Calculated properties

monolayer of MoS2, then modified (S replaced by O: 2.9 per nm²), recoil ejection of MoO from the surface, kick along the outward normal to the group MoO as a whole with ligands that it shared with its neighbours, which has 4 Mo-S, 1 Mo-O and 2 O-Mo bonds to the surface and whose Mo lies 1.66 Å below the highest atom, 1.40 nm² cell at 0 K; r2SCAN meta-GGA; pre-recoil average Bader net charge of the molybdenum atoms bonded to it: 1.25 e; pre-recoil average Bader net charge of the oxygen atoms bonded to it: -0.94 e; pre-recoil average Bader net charge of the sulfur atoms bonded to it: -0.55 e